[r2SCAN meta-GGA] In3GaAs3Sb (P1): calculated gap between filled and empty levels = 0.000 eV
[mBEEF] (100)-oriented K₂CdSnS₄ surface (C2), 14.2 Å thick film: ionization potential = 6.1 eV
[optB88-vdW] V₃Al₂C (P4₁32): density of states within about 0.4 eV of the Fermi level = 0.538 states/eV per atom
[r2SCAN meta-GGA] Ca₂Pt₄AgGa₃ (P-4m2), neutral Pt monovacancy (V_{Pt}) (site 3 of 3), 40-atom supercell, referenced to the pure elements: formation energy = 1.2 eV
[GW (G₀W₀@HSE06)] Al3BP3As (Pmm2): calculated widest gap near the Fermi level = 1.455 eV, calculated gap between filled and empty levels = 1.455 eV
[r2SCAN+rVV10] Zr4N5 (C2/m), (001) surface, 6.8 Å film: density of states within about 0.2 eV of the Fermi level = 0.244 states/eV per atom
[revPBE0] ScIn₂AlN₄ (P3m1): calculated widest gap near the Fermi level = 2.711 eV, calculated gap between filled and empty levels = 2.711 eV
[PET-OMat-S (machine-learned potential)] Ti3Ni3Ge2Si (P-62m), (10-10) surface, 21.3 Å film: surface energy = 2.1 J/m2
[r2SCAN+D4] Cd4S3Te (P-4m2), Sb substituting for S (site 2 of 2), 1 in 12 (remark: doubtful): net spin moment of the cell = 0.333 μB, largest spin moment on one atom = 0.135 μB
[HSE06+D3] Mo₂SSe₂Te (Cm): calculated smallest direct gap = 1.647 eV
[r2SCAN meta-GGA] Ti₈MnCu₃ (P4/mmm), Ni incorporated on the Cu sublattice (Ni_{Cu}) (site 1 of 2), 1 in every 12 substituted: lattice constant a = 2.948 Å, lattice constant c = 20.66 Å, mean distance from the doped site to its 12 nearest neighbours = 2.754 Å, change in volume per atom = -0.304 %
[r2SCAN meta-GGA] IrPt (P4/nmm), (100) surface, 9.6 Å film: mean distance to the nearest neighbour = 2.631 Å, distance between the film's outermost nuclei = 7.956 Å, shortest distance between two atoms = 2.575 Å
[r2SCAN+D4] (101)-oriented scheelite-type LiBiF₄ surface, 9.6 Å thick film: ionization potential = 7.1 eV
[DFT-LDA] WNi₂ (P6/mmm): density of states within about 0.2 eV of the Fermi level = 0.764 states/eV per atom, mean Fermi velocity = 4.365 10⁵ m/s
[r2SCAN meta-GGA] chalcopyrite CdSnP₂, Pd incorporated on the Sn sublattice (Pd_{Sn}), 1 in every 8 substituted: substitution energy = 1.6 eV
[r2SCAN meta-GGA] (11-20)-oriented Rb₂LiRhH₆ surface (P-3m1), 8.9 Å thick film: surface energy = 0.4 J/m2